{"compound": "TiRu6P4", "space_group": "P-6m2, No. 187", "method": "HSE06", "remark": "doubtful: it includes the strain energy of another functional's geometry", "ΔH_f [eV per atom]": -0.82}
{"compound": "cadmium diarsenide", "space_group": "P-3m1, No. 164", "method": "r2SCAN+rVV10", "average DOS within approximately ±0.4 eV of the Fermi level [states/eV per atom]": 0.344}